First-principles data

- acetic acid adsorbed on bare MgO(100), coverage 0.71 per nm², intact: HSE06-D3//r2SCAN+rVV10 (remark: at best metastable, as a reacted form is lower in r2SCAN+rVV10) ΔE_ads (negative means binding) -0.66 eV
- ZnInGaO4 (indium gallium zinc oxide) in R3m, rhombohedral, nitrogen on the oxygen site, 3a site, 3-fold coordinated by Ga, average neighbour distance 1.91 Å, with elemental reservoirs: r2SCAN with HSE06 band edges (remark: not checked against measurements) formation energy ΔE_f with the Fermi level at the center of the bandgap 4.21 eV, defect charge state q (E_F at midgap) 0.00 e
- CoO adsorbed on the Co(0001) surface: rev-vdW-DF2 (remark: this method missed its lab check on binding energies) harmonic free energy of adsorption at 10 Pa and 200 °C -3.28 eV, harmonic free energy of adsorption at 10 Pa and 300 °C -3.02 eV, harmonic free energy of adsorption at 10 Pa and 400 °C -2.76 eV
- second transition state in the aqueous cleavage of the Si-H bond of SiHF2-H by F⁻, 3 further explicit waters, etchant at 1 mol/L, associative path; at this point: Si-O forms, Si-H breaks and 3 H transfers: ωB97M-V/SMD//B3LYP-D4 Si–H(leaving group) Wiberg bond index 0.44, IAO atomic charge at the Si centre 1.59 e, charge of the departing H atom in the intrinsic atomic orbital basis -0.29 e, forming-bond Si–O Wiberg index 0.52
- the gas-phase dissociation In(OAc) → In + OAc: B2GP-PLYP-D3(BJ)//ωB97X-D3(BJ) (remark: not checked against measurements) energy required to break the bond at T = 0 K 4.39 eV
- NiSi (nickel monosilicide) in Pnma, orthorhombic, titanium diffusion by exchange with a vacancy, Ni-site species + V_Ni pair, cell setting with b < a < c: PBEsol on r2SCAN geometries (remark: not checked against measurements; an upper bound; activation energies built on it missed their lab check) activation energy for migration in the [010] direction 2.17 eV, E_m (3D), upper bound 2.61 eV, peak energy of the highest impurity–vacancy exchange step, measured from the most strongly bound impurity–vacancy pair 0.72 eV
- aqueous-phase scission of the silicon–oxygen bond in Si(OSiH3)2F-OSiH3 (a molecular model for SiO2) by the NH2O⁻ ion, explicit solvation by 3 further H2O, 1 mol dm⁻³ etchant, associative mechanism as an alternative to the lowest route found: ωB97M-V/SMD//B3LYP-D4 (remark: this method missed its lab check) Δ‡G at 25 °C (greatest increase from the reactants or any preceding local minimum) 60.0 kJ/mol
- diamond cubic Si in Fd-3m, Zn on Si's site, neutral, 2 unpaired electrons: r2SCAN + T-matrix (remark: not checked against measurements; leaves out scattering by the defect's spin or reorientation; rough, as its electronic state depends on the k-points; sensitive to a small gap between the defect's levels) resonant frequency of phonon–defect scattering 2.9 THz
- ScPtSi in Pnma, orthorhombic, r²SCAN geometry, b < a < c setting: LAK + Boltzmann transport with a constant mean free path (remark: the same calculation in r2SCAN missed its lab check; so anisotropic that a polycrystal's value can lie far from the mean) ordinary R_H at 295 K (H ∥ a, low-field limit, negative if electron-like) 3.75 ×10⁻¹⁰ m³/C, ordinary R_H at 295 K (H ∥ b, low-field limit, negative if electron-like) 2.68 ×10⁻¹⁰ m³/C, low-field ordinary Hall coefficient R_H at 295 K for B ∥ c 3.01 ×10⁻¹⁰ m³/C, orientationally averaged weak-field ordinary Hall coefficient at 295 K 3.15 ×10⁻¹⁰ m³/C
- surface reaction CH3CHC(O)CHCCC_ads → CH2CHC(O)CHCCC_ads + H_ads on single-crystal Ir(211): rev-vdW-DF2 transition-state C–H bond length for the bond being broken 1.44 Å, imaginary frequency of the transition state (magnitude, rigid slab) 740 1/cm, Bader charge on the adsorbate in the transition state (net) -0.87 e, zero-point energy correction to the forward activation energy -0.13 eV
- Al3Li in Pm-3m, cubic, Li excess of 0.2 at.%: r2SCAN + dilute-defect thermodynamics (remark: this method missed its lab check on diffusion in compounds) effective diffusion activation energy at 300 °C, Al-site vacancy mechanism, E_f + E_m 1.63 eV, apparent diffusion activation energy at 300 °C, Al antisite–vacancy complex mechanism, formation plus migration 2.40 eV, apparent diffusion activation energy at 300 °C, Li antisite–vacancy complex mechanism, formation plus migration 1.75 eV, effective activation energy for divacancy-mediated diffusion at 300 °C (formation + migration) 2.15 eV, apparent activation energy for interstitial-mediated diffusion at 300 °C, Al interstitial, formation plus migration 2.51 eV, apparent activation energy for interstitial-mediated diffusion at 300 °C, Li interstitial, formation plus migration 2.28 eV
- a (111) superlattice of perovskite SrTiO3 and CaTiO3, 3 and 1 cation planes in turn, stress-free, space group P1: DD-PBE0 on r2SCAN+rVV10 geometries (remark: not checked against measurements) theoretical band gap E_g 3.7 eV